DFT results

Within PBEsol ΔSCF on r2SCAN+rVV10 geometries, an N atom (in C8H23HfN4; bonded to 2 C and Hf; one of 2 alike) of the adsorbed product of the step O-Hf(NEtMe)3* + Me2NNH2 → O-Hf(NEtMe)2(NHNMe2)* + HNEtMe (earlier: Hf(NEtMe)4 binds at O-H and loses NEtMe as HNEtMe) on α-cristobalite SiO2(101) surface with 4.9 single silanol groups per nm² (coverage 0.61 per nm²) (remark: its lab check passed, but had no case like this; the product may have lower forms) is found to have a core-level N 1s binding energy (from the vacuum level of the adsorbate-free surface, calibrated to one measured line) of 402.79 eV.
A surface N atom (bonded to H and Si, and to Ti of the adsorbate; accepting an H bond from N, donating an H bond to N; level with the adsorbate-free surface's top heavy atom) beside the adsorbed product of the step N-Ti(NMe2)3* + NH3 → N-Ti(NH2)(NMe2)2* + HNMe2 (earlier: Ti(NMe2)4 binds at N-H and loses NMe2 as HNMe2) on (0001) surface of β-Si3N4 with NH2 and NH coverages of 6.0 and 6.0 nm⁻² (coverage 0.67 per nm²) was studied in HSE06 ΔSCF on r2SCAN+rVV10 geometries (remark: its lab check passed, but had no case like this; the product may have lower forms), where its core-level N 1s binding energy (from the vacuum level of the adsorbate-free surface, calibrated to one measured line) equals 400.49 eV and its core-level N 1s binding-energy shift (relative to the substrate's own line) equals 0.05 eV.